First-principles data

PBEsol run on cadmium metastannate [R3c] (remark: doubtful) finished: mean electronic relative permittivity = 5.306, long-wavelength refractive index (mean over directions) = 2.304
PBEsol run on KMg₄As₃ [R3̄m] (remark: doubtful) finished: mean electronic relative permittivity = 7.959, long-wavelength refractive index (mean over directions) = 2.821
r²SCAN run on KRbSrCd₂S₄ [Cm] finished: mean electronic relative permittivity = 4.067, long-wavelength refractive index (mean over directions) = 2.017
r2SCAN+D3(BJ)-ATM run on scheelite lutetium orthoniobate [I4₁/a] finished: mean electronic relative permittivity = 4.590, long-wavelength refractive index (mean over directions) = 2.142, birefringence (extraordinary less ordinary index) = -0.078
PBEsol run on Mg₂PbGeN₄ [Pmn2₁] (remark: doubtful) finished: mean electronic relative permittivity = 7.194, long-wavelength refractive index (mean over directions) = 2.682
PBEsol run on Zn6S2TeSe3 [P1], +0.75% uniaxial strain along [001] (remark: doubtful) finished: mean electronic relative permittivity = 7.338, long-wavelength refractive index (mean over directions) = 2.709
SG4 run on Ba₂LaAsO₆ [C2/m] finished: mean electronic relative permittivity = 4.562, long-wavelength refractive index (mean over directions) = 2.136
SOGGA run on NbS₂H [R3m] finished: mean electronic relative permittivity = 10.27, long-wavelength refractive index (mean over directions) = 3.205
r²SCAN run on Ca₃SnF₂ [Cmcm], (001) in-plane biaxial strain of +1.6%, no out-of-plane cell relaxation (remark: doubtful) finished: mean electronic relative permittivity = 9.246, long-wavelength refractive index (mean over directions) = 3.041
r2SCAN+D3(BJ)-ATM run on NaInSe₂ [I4̄2d] finished: mean electronic relative permittivity = 4.866, long-wavelength refractive index (mean over directions) = 2.206
r²SCAN run on InGeO₃ [P3̄1m] finished: mean electronic relative permittivity = 3.837, long-wavelength refractive index (mean over directions) = 1.959
r2SCAN+D3(BJ) run on InGaAl₂P₄ [Cm] finished: mean electronic relative permittivity = 8.353, long-wavelength refractive index (mean over directions) = 2.890
PBEsol run on HfPd₂O₆ [P3̄1m] (remark: doubtful) finished: mean electronic relative permittivity = 10.04, long-wavelength refractive index (mean over directions) = 3.168
GAM run on calcium wolframate [P2/c] finished: mean electronic relative permittivity = 4.062, long-wavelength refractive index (mean over directions) = 2.015; vs experiment: CaWO4 (scheelite, I41/a): electronic permittivity = 3.65 (in the basal plane), refractive index = 1.918 (at 589 nm)
r²SCAN run on Sr₂B₂S₅ [P1] finished: mean electronic relative permittivity = 3.824, long-wavelength refractive index (mean over directions) = 1.956
r²SCAN run on HfTi₃Si₂C₆ [P3m1], biaxial ε∥ = -1.5%, (0001) plane (remark: doubtful) finished: mean electronic relative permittivity = 14.08, long-wavelength refractive index (mean over directions) = 3.752
r2SCAN+D3(BJ) run on GaAl₂B₂N₅ [Cm] finished: mean electronic relative permittivity = 4.764, long-wavelength refractive index (mean over directions) = 2.183
r²SCAN run on CsRb₂GaF₆ [P1̄] finished: mean electronic relative permittivity = 2.088, long-wavelength refractive index (mean over directions) = 1.445
PBEsol run on GeSe₂O₆ [P2₁/c] finished: mean electronic relative permittivity = 3.669, long-wavelength refractive index (mean over directions) = 1.915
r²SCAN run on CaAl₂Te₄ [Cccm] finished: mean electronic relative permittivity = 6.906, long-wavelength refractive index (mean over directions) = 2.628
r2SCAN+D3(BJ) run on Rb₂NaAgTiSe₄ [C222] finished: mean electronic relative permittivity = 4.285, long-wavelength refractive index (mean over directions) = 2.070
r2SCAN+D3(BJ) run on zinc hexafluorostannate [R3̄], biaxial ε∥ = +1.5%, (0001) plane finished: mean electronic relative permittivity = 2.229, long-wavelength refractive index (mean over directions) = 1.493, birefringence (extraordinary less ordinary index) = 0.009
r²SCAN run on Ga₃BP₄ [R3m] (remark: doubtful) finished: mean electronic relative permittivity = 9.578, long-wavelength refractive index (mean over directions) = 3.095
PBEsol run on SrPbCu4O4 [I-4m2] finished: mean electronic relative permittivity = 8.133, long-wavelength refractive index (mean over directions) = 2.852